crystal, space group, method, remark, result
Ra₂ZnF₆, P-3m1, GGA-PBEsol, -, atomic volume 15 Å³ per atom
InGaAl3Sb5, Imm2, GGA-PBEsol, without LO-TO splitting, highest-frequency Γ mode without LO–TO splitting 327 cm^-1